Calculated properties

DFT-r2SCAN gives Zr_Ta (next to 3 Mo and 11 Ta) in Ta6Mo [R-3m, no. 166] (1 out of 24) an energy of substitution of 0.5 eV.
MS0 predicts that Sn_In (10-fold site) in AgIn3 [Pm-3m, no. 221] (1 out of 18) has an energy of substitution of 0.1 eV.
PBEsol+D3(BJ) predicts that Cd_Ag in Ag2HgGeSe3Te [Cm, no. 8] (1 out of 8) (remark: doubtful: it includes the strain energy of another functional's geometry) has an energy of substitution of -0.6 eV.
DFT-r2SCAN predicts that Hf_Sc in YScIn2N4 [C2/m, no. 12] (1 out of 4) (remark: doubtful) has an energy of substitution of 0.5 eV.
DFT-PBEsol gives Sn_Al in HfPdAgAl [F-43m, no. 216] (1 out of 8) an energy of substitution of 0.3 eV.
SevenNet-l3i5 (machine-learned potential) gives La_Y (next to 3 S and 3 Se) in Y8CSe3S4 [R-3m, no. 166] (1 out of 16) an energy of substitution of -0.1 eV.
r2SCAN+rVV10 gives Cu_Cr in La2Cr2C3 [C2/m, no. 12] (1 out of 8) an energy of substitution of 1.0 eV.
r2SCAN+rVV10 gives Mn_Si in orthorhombic SiSe2 (1 out of 12) (remark: doubtful: it includes the strain energy of another functional's geometry) an energy of substitution of 0.6 eV.